Calculated properties

With HSE06 on r2SCAN geometries, we obtain for an O atom (bonded to 1 Ga and 3 Zn; 3.80 Å from the defect) at interstitial H (charge -1; as a hydroxyl; nearest metals Zn at 2.2 Å, Zn at 2.4 Å, In at 2.8 Å, Ga at 2.9 Å and Zn at 3.1 Å) in amorphous InGaZnO4 (a-InGaZnO4) (remark: such values missed their lab check; a learned potential made the glass; metals trap two of the electrons, and in HSE06 such forms are almost never as stable as charge +1; includes a lasting rearrangement of the glass) a quadrupole coupling C_Q of ¹⁷O of -2.89 MHz. Calculations on an O atom (bonded to 1 In and 2 Ga; 2.25 Å from the defect) at interstitial H (charge -1; as H on metal; nearest metals Ga at 1.7 Å, Ga at 2.2 Å, In at 2.3 Å, In at 2.9 Å and Ga at 3.1 Å) in amorphous In-Ga-O with In:Ga = 1:1 with HSE06 on r2SCAN geometries (remark: such values missed their lab check; a learned potential made the glass; usually not the lowest form at this charge; includes a lasting rearrangement of the glass) yield a quadrupole coupling C_Q of ¹⁷O of 6.00 MHz.